DFT results

Q: What does HISS give for the vacancy-F pair (Vac$_{\mathrm{C}}$–F$_{\mathrm{C}}$) in 4H-CSi (on two quasi-cubic C lattice sites, total spin moment 0 μB in the +3 charge state and 1 μB in the +2 charge state, a metastable rather than ground state in the +3 charge state) (remark: such barriers missed their lab check, and real ones can be far lower)?
A: The nonradiative electron capture barrier in the Marcus approximation, charge state +3 before capture is 1.30 eV, the classical barrier for hole capture at charge state +2 (configuration-coordinate diagram) is 0.21 eV and the Marcus activation energy for hole capture by the defect in charge state +2 is 0.15 eV.

Q: What does HSE06 give for a Mo substitutional on Ti in rutile O$_{2}$Ti (net spin moment: 2 μB for charge 0, 3 μB for charge -1, metastable defect configuration for charge 0) (remark: the carrier changes its orbital on the way; depends on the cell's size; the host also self-traps holes; such barriers missed their lab check, and real ones can be far lower)?
A: The Marcus activation energy for hole capture by the defect in charge state -1 is 1.49 eV.

Task: estimate the DD-r2SCAN result for the Si-As pair (Si$_{\mathrm{i}}$–As$_{\mathrm{Si}}$) in diamond cubic Si (μ$_{tot}$(q = +1) = 0 μB, μ$_{tot}$(q = 0) = 1 μB) (remark: it has rearranged away from the named sites; one vibration describes it poorly; such barriers missed their lab check, and real ones can be far lower).
Answer: nonradiative electron capture barrier in the Marcus approximation, charge state +1 before capture 0.25 eV, classical barrier for hole capture at charge state 0 (configuration-coordinate diagram) 0.00 eV and Marcus activation energy for hole capture by the defect in charge state 0 0.00 eV

Q: What does HISS give for a N substitutional on O in hexagonal La$_{2}$O$_{3}$ (#164) (μ$_{tot}$(q = +3) = 2 μB, μ$_{tot}$(q = +2) = 1 μB) (remark: one charge is never the lowest (negative U); such barriers missed their lab check, and real ones can be far lower)?
A: The nonradiative electron capture barrier in the Marcus approximation, charge state +3 before capture is 1.02 eV.

Q: What does HSE06 give for interstitial Ta in hexagonal GaN (net spin moment: 1 μB for charge +2, 0 μB for charge +1, metastable defect configuration for charge +1) (remark: the same atoms are lower as another defect; a lower electronic state was found; the carrier changes its orbital on the way; such barriers missed their lab check, and real ones can be far lower)?
A: The nonradiative electron capture barrier in the Marcus approximation, charge state +2 before capture is 0.14 eV and the Marcus activation energy for hole capture by the defect in charge state +1 is 2.25 eV.

Task: estimate the HISS result for a K substitutional on Ga in beta-Ga$_{2}$O$_{3}$ (4-fold O-coordinated Ga site, mean distance 1.84 Å, total magnetic moment 4 μB for q = +2 and 3 μB for q = +1, metastable configuration for q = +1) (remark: the same atoms are lower as another defect; the spin is unsure; such barriers missed their lab check, and real ones can be far lower).
Answer: nonradiative electron capture barrier in the Marcus approximation, charge state +2 before capture 1.80 eV

Q: What does HSE06 give for a Br substitutional on O in c-In$_{2}$O$_{3}$ (μ$_{tot}$(q = +2) = 1 μB, μ$_{tot}$(q = +1) = 0 μB) (remark: the host also self-traps holes; from an extrapolated curve; such barriers missed their lab check, and real ones can be far lower)?
A: The Marcus activation energy for hole capture by the defect in charge state +1 is 0.12 eV.